DFT results

1. SeO2 (Pmc2_1): r²SCAN+rVV10 formation energy per atom -0.70 eV per atom; vs experiment: SeO2 (P42/mbc): formation enthalpy -236.1 kJ/mol (298 K)
2. cubic spinel Ga2ZnO4: DFT (r2SCAN) formation energy per atom -2.01 eV per atom